Calculated properties

| Compound | Method | Remark | Smallest distance between two Ta atoms [Å] |
|---|---|---|---|
| the Σ61 (954)[-111] symmetric tilt grain boundary in bcc Ta | DFT-r2SCAN | may depend on the cell's size | 2.65 |